{"compound": "Ca2Mg3Ir", "space_group": "P63/mmc", "system": "(10-10) surface, 10.2 Å film", "method": "HSE", "mean density of states in a window of roughly ±0.2 eV centred on EF [states/eV per atom]": 0.530}